Calculations on HfAu2 (space group P6/mmm) with DFT (PBEsol) yield a formation energy of -0.5 eV per atom.